Computed values

| formula | space group | case | theory | result |
|---|---|---|---|---|
| SeO2 | Pna21 | (110) surface | r2SCAN+rVV10 | ionization energy 7.34 eV |
| chalcopyrite As2BeSi | - | - | r2SCAN meta-GGA | electronic permittivity 9.63; lowest optical vibration at Γ 129 cm⁻¹; highest vibration at Γ, with the longitudinal shift 553 cm⁻¹; largest principal static permittivity 10.8 |